Compound  System  Theory  Remark  Result
pair of neutral Rb atoms in vacuum  lowest state identified, atoms colliding head-on, vs. initial relative kinetic energy  scalar-relativistic r2SCAN  not checked against measurements  minimum internuclear distance at a collision energy of 1 eV 2.705 angstrom; minimum internuclear distance at a collision energy of 3 eV 2.321 angstrom; minimum internuclear distance at a collision energy of 10 eV 1.924 angstrom; minimum internuclear distance at a collision energy of 30 eV 1.571 angstrom; minimum internuclear distance at a collision energy of 100 eV 1.196 angstrom; minimum internuclear distance at a collision energy of 300 eV 0.893 angstrom
boron–palladium neutral-atom pair in isolation  lowest state identified, atoms colliding head-on, vs. initial relative kinetic energy  scalar-relativistic r2SCAN  not checked against measurements  minimum internuclear distance at a collision energy of 1 eV 1.311 angstrom; minimum internuclear distance at a collision energy of 3 eV 1.260 angstrom; minimum internuclear distance at a collision energy of 10 eV 1.145 angstrom; minimum internuclear distance at a collision energy of 30 eV 0.987 angstrom; minimum internuclear distance at a collision energy of 100 eV 0.786 angstrom; minimum internuclear distance at a collision energy of 300 eV 0.588 angstrom
iron–ruthenium neutral-atom pair in isolation  lowest state identified, atoms colliding head-on, vs. initial relative kinetic energy  scalar-relativistic PBE0  not checked against measurements  minimum internuclear distance at a collision energy of 1000 eV 0.599 angstrom; minimum internuclear distance at a collision energy of 3000 eV 0.4211 angstrom
carbon–indium neutral-atom pair in isolation  lowest state identified, atoms colliding head-on, vs. initial relative kinetic energy  scalar-relativistic r2SCAN  not checked against measurements  minimum internuclear distance at a collision energy of 1 eV 1.602 angstrom; minimum internuclear distance at a collision energy of 3 eV 1.507 angstrom; minimum internuclear distance at a collision energy of 10 eV 1.327 angstrom; minimum internuclear distance at a collision energy of 30 eV 1.104 angstrom; minimum internuclear distance at a collision energy of 100 eV 0.841 angstrom; minimum internuclear distance at a collision energy of 300 eV 0.630 angstrom
an isolated pair of neutral Ne and Te atoms  lowest electronic state found, head-on collision, by centre-of-mass energy  scalar-relativistic ωB97M-V  not checked against measurements  minimum internuclear distance at a collision energy of 1000 eV 0.502 angstrom; minimum internuclear distance at a collision energy of 3000 eV 0.3333 angstrom
an isolated pair of neutral Fe and Ir atoms  lowest electronic state found, head-on collision, by centre-of-mass energy  scalar-relativistic r2SCAN  not checked against measurements; lacks spin-orbit coupling, which matters here  minimum internuclear distance at a collision energy of 1 eV 1.649 angstrom; minimum internuclear distance at a collision energy of 3 eV 1.591 angstrom; minimum internuclear distance at a collision energy of 10 eV 1.461 angstrom; minimum internuclear distance at a collision energy of 30 eV 1.279 angstrom; minimum internuclear distance at a collision energy of 100 eV 1.060 angstrom
oxygen–iron neutral-atom pair in isolation  lowest state identified, atoms colliding head-on, vs. initial relative kinetic energy  scalar-relativistic PBE0  not checked against measurements  minimum internuclear distance at a collision energy of 1 eV 1.238 angstrom; minimum internuclear distance at a collision energy of 3 eV 1.194 angstrom; minimum internuclear distance at a collision energy of 10 eV 1.091 angstrom; minimum internuclear distance at a collision energy of 30 eV 0.925 angstrom; minimum internuclear distance at a collision energy of 100 eV 0.719 angstrom; minimum internuclear distance at a collision energy of 300 eV 0.548 angstrom
titanium–cobalt neutral-atom pair in isolation  lowest state identified, atoms colliding head-on, vs. initial relative kinetic energy  scalar-relativistic MP2  not checked against measurements; far from CCSD(T), as second order isn't enough  minimum internuclear distance at a collision energy of 30 eV 1.069 angstrom
an isolated pair of neutral Sn and Pb atoms  lowest electronic state found, head-on collision, by centre-of-mass energy  scalar-relativistic LDA  not checked against measurements; lacks spin-orbit coupling, which matters here  minimum internuclear distance at a collision energy of 1 eV 2.033 angstrom; minimum internuclear distance at a collision energy of 3 eV 1.940 angstrom; minimum internuclear distance at a collision energy of 10 eV 1.764 angstrom; minimum internuclear distance at a collision energy of 30 eV 1.545 angstrom; minimum internuclear distance at a collision energy of 100 eV 1.278 angstrom
an isolated pair of neutral Lu and Hf atoms  lowest electronic state found, head-on collision, by centre-of-mass energy  scalar-relativistic PBE0  not checked against measurements  minimum internuclear distance at a collision energy of 300 eV 0.968 angstrom; minimum internuclear distance at a collision energy of 1000 eV 0.746 angstrom; minimum internuclear distance at a collision energy of 3000 eV 0.569 angstrom
an isolated pair of neutral N and Cd atoms  lowest electronic state found, head-on collision, by centre-of-mass energy  scalar-relativistic LDA  not checked against measurements  minimum internuclear distance at a collision energy of 1 eV 1.662 angstrom; minimum internuclear distance at a collision energy of 3 eV 1.522 angstrom; minimum internuclear distance at a collision energy of 10 eV 1.322 angstrom; minimum internuclear distance at a collision energy of 30 eV 1.103 angstrom; minimum internuclear distance at a collision energy of 100 eV 0.850 angstrom; minimum internuclear distance at a collision energy of 300 eV 0.642 angstrom
technetium–rhodium neutral-atom pair in isolation  lowest state identified, atoms colliding head-on, vs. initial relative kinetic energy  scalar-relativistic ωB97M-V  not checked against measurements  minimum internuclear distance at a collision energy of 1000 eV 0.687 angstrom; minimum internuclear distance at a collision energy of 3000 eV 0.4875 angstrom